WC run on Sr4Zn intermetallic (No. 87), (101) slab, 7.5 Å film finished: DOS near E_F (about ±0.2 eV) = 1.010 states/eV per atom
EAM (force field) run on MgPt4Ni3Pd intermetallic (No. 42) finished: average volume per atom = 14 Å³ per atom
MACE-MPA-0 (machine-learned potential) run on Fe4Co6Ni5Pd intermetallic (No. 1) finished: average volume per atom = 12 Å³ per atom
vdW-DF-cx run on Ir2Ni intermetallic (No. 139), (001) slab, 10.8 Å film finished: calculated bandgap = 0.0 eV
DFT (r2SCAN) run on SrRh2SiAs(100) (No. 107), 4.1 Å film finished: mean nearest-neighbor separation = 2.472 angstrom, film thickness t from the outermost nuclear positions = 2.581 angstrom, separation of the closest pair of atoms = 2.299 angstrom
GAM run on copper titanium oxide (Cu2Ti3O8) (No. 12), neutral Ti-site vacancy (site 2 of 2), 26-atom cell, from the pure elements (remark: not the ground state; doubtful: it includes the strain energy of another functional's geometry) finished: formation energy = 11.5 eV
DFT (r2SCAN) run on barium manganese gallium germanide (BaMnGa2Ge) (No. 10), Pb replacing Ge, 1 in 6 (remark: doubtful) finished: lattice constant a = 4.849 angstrom, lattice parameter b = 4.825 angstrom, lattice parameter c = 4.827 angstrom, avg. dopant–NN distance (2 neighbors) = 2.729 angstrom, change in average atomic volume = 8.521 %
DFT (PBEsol) run on manganese boride (Mn3B4) (No. 71), (100) slab, 5.8 Å film finished: γ_surf = 3.4 J/m^2
DFT (r2SCAN) run on Au4Cu5Zn (C2/m), (010) surface, 5.8 Å film finished: calculated bandgap = 0.0 eV
HSE03 run on Ir4Pt5 intermetallic (No. 139), (100) slab, 16.5 Å film finished: DOS near E_F (about ±0.2 eV) = 1.128 states/eV per atom
DFT (r2SCAN) run on Ti4GaAlN2 (P-6m2) finished: ΔE_f = -1.3 eV per atom
PBEsol+DMFT run on CuAu-I-type PtMn, Al replacing Pt, 1 in 16 finished: largest local d moment surviving at long times in the paramagnet = 3.714 Bohr magnetons, largest instantaneous d-electron local moment = 3.851 Bohr magnetons
DFT (r2SCAN) run on Pb4Cd2TeSe5 (C2) finished: density ρ = 7.712 g/cm³, mean nearest-neighbor separation = 2.911 angstrom, lattice constant a = 7.524 angstrom, lattice parameter b = 12.86 angstrom, lattice parameter c = 7.513 angstrom, β (conventional cell) = 111.0 deg
DFT (LDA) run on BaPdIn intermetallic (No. 12), (010) slab, 7.1 Å film finished: DOS near E_F (about ±0.2 eV) = 0.557 states/eV per atom
r²SCAN+SOC run on SrPtGa3 intermetallic (No. 63) finished: DOS near E_F (about ±0.2 eV) = 0.286 states/eV per atom
PBEsol+DMFT run on Ca2Ru2O7 (Imma) finished: largest local d moment surviving at long times in the paramagnet = 2.154 Bohr magnetons, largest instantaneous d-electron local moment = 2.532 Bohr magnetons